DFT results

Within r2SCAN+rVV10 with HSE06 band edges, a ZrNCl/TiNBr heterobilayer is found to have a band offset CBM(top layer) − CBM(bottom layer) of 0.831 eV.
a WTeS/MoTeSe heterobilayer was studied in r2SCAN+rVV10 with HSE06 band edges, where its band offset CBM(top layer) − CBM(bottom layer) equals -0.179 eV.
Within r2SCAN+rVV10 with HSE06 band edges, BiITe on MoTe2 is found to have a band offset CBM(top layer) − CBM(bottom layer) of -0.878 eV.
a MoTe2/PtTeS heterobilayer was studied in r2SCAN+rVV10 with HSE06 band edges (remark: unreliable, as it has next to no gap), where its band offset CBM(top layer) − CBM(bottom layer) equals 1.16 eV.
MoTeSe on MoTe2 was studied in r2SCAN+rVV10 with HSE06 band edges, where its band offset CBM(top layer) − CBM(bottom layer) equals -0.392 eV.
a WTeS/WSeTe heterobilayer was studied in r2SCAN+rVV10 with HSE06 band edges, where its band offset CBM(top layer) − CBM(bottom layer) equals -1.12 eV.
Within r2SCAN+rVV10 with HSE06 band edges, a LaOCl/HgI2 heterobilayer is found to have a band offset CBM(top layer) − CBM(bottom layer) of 1.76 eV.
an AlOCl/InSe heterobilayer was studied in r2SCAN+rVV10 with HSE06 band edges, where its band offset CBM(top layer) − CBM(bottom layer) equals 2.68 eV.